Calculated properties

crystal; symmetry; system; functional; remark; result
Sr2Ti2O5; P4/mmm; -; r2SCAN+rVV10; -; DOS within ~0.4 eV of E_F 0.320 states/eV per atom
MgLa2Zn4Si3; C222; -; mTASK; -; DOS within ~0.4 eV of E_F 0.256 states/eV per atom
Pd2AgSb(110) slab; Fm-3m; 6.8 Å film; AM05; doubtful; DOS within ~0.2 eV of E_F 0.491 states/eV per atom
Co2Cu2In2BiSb; Pm; -; r2SCAN+rVV10; -; DOS within ~0.4 eV of E_F 0.529 states/eV per atom
D022 TaPd3; -; Sn incorporated on the Ta sublattice, 20% Sn; HSE06; -; DOS within ~0.4 eV of E_F 0.305 states/eV per atom
Mg2SeTe(110) slab; I-42d; 8.8 Å film; MS-B86bl; -; CBM depth below vacuum 2.8 eV
HfPt3Se8; C2/m; free-standing 2D crystal, 1 layer; HSE06+D3; -; calculated band gap 1.4 eV
RuTlOCl4; C2/m; sheet, 1 layer; optPBE-vdW; doubtful: it includes the strain energy of another functional's geometry; formation energy -0.9 eV/atom
Zr3PtPd2Al3(10-10) slab; P-62m; 11.9 Å film; PBEsol; -; DOS within ~0.2 eV of E_F 0.691 states/eV per atom
ScSH; P-6m2; Zr substituting for Sc, 1 in 8; r²SCAN; -; "cell parameter a 3.509 Å; unit cell dimension c 3.522 Å; mean dopant-site bond length (CN = 3) 1.996 Å; lattice volume change on a per-atom basis 0.492 %"
Pt2Se3Te; P21/m; free-standing 2D crystal, 2 layers; r²SCAN; -; calculated band gap 0.0 eV
BaPd2Au(11-20) slab; R-3m; 11.6 Å film; HSE06; -; E_vac − E_F 3.5 eV
MnFe5Ni6; C2/m; -; PBEsol; without LO-TO splitting; highest-frequency Γ mode without LO–TO splitting 304 1/cm
ScAl5N6; P-4m2; neutral N vacancy (site 2 of 3), 48-atom cell; vdW-DF-C09; doubtful; "net spin magnetization integrated over the cell 0.412 Bohr magnetons; highest spin moment of any atom 0.044 Bohr magnetons"
CsVI3; P63/mmc; neutral I vacancy, 30-atom cell, from the pure elements; HSE06; not the ground state; defect formation energy 3.0 eV
ZrW2Cr2MoN6; P312; -; MACE-MPA-0 (machine-learned potential); -; formation energy -0.5 eV/atom